| Crystal | Symmetry | Method | Computed band-gap energy [eV] |
|---|---|---|---|
| Sc-Ni-Pd-Zn compound Sc6Ni2PdZn3 | Cmmm, orthorhombic | DFT-HSE06 | 0.00 |